DFT results

rVV10 run on CoAsO4 (#12) finished: volume = 10.7 Å³/atom